Crystal, System, Theory, Remark, Result
F2/h-BN (freestanding monolayer), "non-dissociative adsorption, θ = 0.74 nm⁻²", r2SCAN+rVV10, "at best metastable, as a reacted form is lower in r2SCAN+rVV10", net Bader charge on the adsorbate -0.24 e; vacuum level shift on adsorption 0.54 eV
Ta(NMe2)5 adsorbed on a free monolayer of MoS2, "coverage 0.72 per nm², intact", ωB97M-V//r2SCAN+rVV10, not checked against measurements, adsorption energy (negative if bound) -0.97 eV